According to harmonic transition-state theory on r2SCAN+rVV10//rev-vdW-DF2, the dissociation of adsorbed N2H4 into adsorbed NH2NH and H on NH-precovered Mo(321) (12.6 NH per nm²) (1.11 nm² surface supercell) (remark: the same calculation in rev-vdW-DF2 missed its lab check on clean surfaces' barriers; any barrier to entering the layer is left out) has a log10 of the reactive uptake coefficient at 300 °C, excluding site blocking by the layer of 0.0.